Computed values

AM05 run on TaPt₆Al [P4/mmm, #123] finished: heat of formation = -0.7 eV atom⁻¹
PET-OMAD-S (machine-learned potential) run on NbRuAs [F-43m] (remark: without LO-TO splitting) finished: top zone-centre optical mode = 231 cm-1
PBEsol run on ZnInGaSe₄ [I-4, #82] finished: orientationally averaged effective hole mass (harmonic average) = 0.236 m_0, Hill-averaged shear modulus GH = 22.52 GPa, VRH-averaged elastic modulus E = 56.76 GPa, largest normal-mode wavenumber at the simulation cell's Brillouin-zone center = 257.1 cm-1, energy relative to the composition-weighted average of ZnIn₂Se₄ and ZnGa₂Se₄ in their I-42m forms = -1.589 meV per atom, νH = 0.260
LDA run on Mn₂Pt₃Cu [P4/mmm, #123] finished: average DOS within approximately ±0.4 eV of the Fermi level = 0.733 states/eV per atom, maximum local spin moment = 3.167 μ_B
r2SCAN run on Ti₆WMoC₄ [R3m, #160] finished: phonon-induced electrical resistivity parallel to the basal plane at 300 K = 45.83 uOhm cm, e-ph resistivity at 300 K (I ∥ c) = 66.09 uOhm cm, λep = 0.604, average distance an electron travels between collisions at 300 K = 2.745 nm
PBEsol run on AgHg₂InSe₄ [I-42m, #121] finished: min. optical phonon freq. at Γ (imag. as negative) = 23.61 cm-1
SevenNet-0 (machine-learned potential) run on CaCu₂SiSe₄ [I-42m, #121] (remark: doubtful: it relaxed to a cell whose proportions differ from the given one's by over 8%; without LO-TO splitting) finished: top zone-centre optical mode = 384 cm-1
r2SCAN run on Ca2MgPAs [Cmc21] finished: orientationally averaged effective hole mass (harmonic average) = 1.224 m_0
MACE-MPA-0 (machine-learned potential) run on Gd₂Co₂SiGe₅ [Amm2, #38] finished: compression modulus = 117 GPa
PBEsol run on Cd₂Si₂PSb₃ [C2, #5] finished: electron effective mass = 0.06 m_0
TASK run on CuInSiS₄ [I-4, #82] finished: electron effective mass = 0.37 m_0
HISS run on Ti₃Ir₂ZnGa₂Al [Amm2, #38] finished: average DOS within approximately ±0.2 eV of the Fermi level = 0.548 states/eV per atom